{"compound": "the second transition state in the aqueous cleavage of the Zn-Se bond of Zn(OH)(H2O)2-SeH (a cluster model of ZnSe) by HBr", "system": "3 further explicit waters, etchant at 1 mol/L, its parts already together, a path on which the metal first binds the new group; at this point: Zn-Se breaks", "method": "ωB97M-V/SMD//B3LYP-D4", "WBI of the Zn–Se bond to the leaving group": 0.07, "q_IAO(central Zn) [e]": 1.49, "q_IAO(leaving Se) [e]": -0.84}